First-principles data

| compound | symmetry | system | method | average nearest-neighbor distance around Au (CN = 12) [angstrom] |
|---|---|---|---|---|
| Pd6CuAuIn2 | #2 | SL with (m, n) = (2, 2) | r2SCAN | 2.845 |